First-principles data

compound; system; method; result
ReCl5 + Zn(C2H5)2 → Re(C2H5)Cl4 + Zn(C2H5)Cl TS (ligand exchange, gas phase); S = 1 pathway; ωB97X-V; "Zn-Cl distance (forming bond) 3.02 Å; Zn-Cl Mayer bond order (forming bond) 0.08"
post-reaction complex for the gas-phase ligand metathesis BCl2CH2CH3 + Zn(C2H5)2 → BCl(CH2CH3)2 + Zn(C2H5)Cl; spin multiplicity 1; ωB97X-D3(BJ); "Zn-Cl distance (bond that the reaction forms) 2.32 Å; Zn-Cl Mayer bond order (bond that the reaction forms) 0.58"
the transition state of the gas-phase ligand exchange MoOCl3 + Zn(C2H5)2 → MoO(C2H5)Cl2 + Zn(C2H5)Cl; doublet path; ωB97X-D3(BJ); "Zn-Cl distance (forming bond) 3.14 Å; Zn-Cl Mayer bond order (forming bond) 0.04"